DFT results

Q: What does LDA give for ZnPb$_{4}$SeTe$_{4}$ (space group I4/mmm)?
A: The theoretical minimum vertical band gap is 0.864 eV.